Within LAK, the (0001) surface plane of β-germanium(IV) nitride (P6₃/m, No. 176) (7.7 Å film) (remark: doubtful: it includes the strain energy of another functional's geometry) is found to have a specific surface energy of 2.27 J/m².
Within PBE+D3, the (010) surface of Ga2AlP3 (Imm2) (11.7 Å film) is found to have an E_vac − E_VBM of 5.50 eV.
Within DFT (r2SCAN), a neutral Ta vacancy in TaNbO5 (Immm) (42-atom cell) (remark: doubtful: the moment doesn't fit the electron count, so bands are partly filled on this k-mesh) is found to have a cell spin magnetic moment of 4.556 μ_B and a maximum atom-resolved spin moment of 0.736 μ_B.
The (100) surface of BaCdSbF (P4/nmm) (9.3 Å film) was studied in PBE+D3(BJ) (remark: doubtful: it includes the strain energy of another functional's geometry), where its specific surface energy equals 0.68 J/m².
Within SevenNet-l3i5 (machine-learned potential), the (0001) surface plane of A-type lutetium(III) oxide (P3̄m1, No. 164) (5.7 Å film) is found to have a specific surface energy of 0.76 J/m².
Within PET-OMat-S (machine-learned potential), neutral platinum on the silicon site (Pt_Si) in TiPtSi (Pnma, No. 62) (24-atom cell, from the pure elements) is found to have a defect formation energy of 1.41 eV.
Titanium incorporated on the hafnium sublattice (Ti_Hf) in o-hafnium dioxide (Pca2₁, No. 29) (1 in 8) was studied in DFT (r2SCAN), where its calculated largest energy gap near the Fermi level equals 3.447 eV and its calculated occupied-unoccupied gap equals 3.447 eV. As measured, undoped HfO2 (monoclinic, P21/c) has a band gap of 5.8 eV.
Within PBE+D3(BJ), an ultrathin sheet of β-vanadia (1 layer) is found to have an electron affinity (EA) of 7.27 eV. Experiment gives V2O5 (Pmmn) an electron affinity of 6.46 eV.